[rev-vdW-DF2//r²SCAN+rVV10] β-ZrF4(100) with one added ZrF4 unit, reaction Zr(tfac)3* + F* + Htfac(g) → Zr(tfac)4* + HF(g) (tfac = trifluoroacetylacetonate) at the added Zr atom (originally bonded to 6 F), 1.54 nm² cell (remark: not checked against measurements; a state may be metastable; crowded by its periodic images): reaction energy for uptake of the ligand = 0.92 eV